First-principles data

| Formula | Symmetry | System | Theory | Result |
|---|---|---|---|---|
| CoPtCu intermetallic | P3m1 | Ru substituting for Co, 11.1% Ru doping | PBEsol | unit-cell edge length a 2.642 Å; c 6.305 Å; mean dopant–neighbour distance over the 12 closest atoms 2.624 Å; atomic volume change ΔΩ/Ω_0 0.865 % |
| Ga3AlPAs2Sb | Cm | - | PBE | formation enthalpy -0.31 eV atom⁻¹ |